Simulation summary

Crystal, Space group, Case, Theory, Computed bandgap [eV]
CH7N7O4, "Pc, no. 7", at 3 GPa, LDA, 1.7
Hf4NiPd7Pb4, "P-43m, no. 215", -, MGGAC, 0.0